DFT results

At the r2SCAN+rVV10 level, a substrate-free Hf0.5Zr0.5O2 film with a thickness of 6 cation layers, cut parallel to the (001) plane of the polar Pca21 crystal (polar axis c, Hf and Zr in alternate planes, at -3% biaxial strain, bare, faces named by its polarization as cut) (remark: not checked against measurements; the film left that phase as it relaxed, and what it became depends on the search) shows a distance between cation planes 1 and 2, counting from the positively polarised side of 2.664 Å, a distance between cation planes 2 and 3, counting from the positively polarised side of 2.635 Å, a distance between cation planes 3 and 4, counting from the positively polarised side of 2.626 Å, a distance between cation planes 4 and 5, counting from the positively polarised side of 2.635 Å and a distance between cation planes 5 and 6, counting from the positively polarised side of 2.664 Å.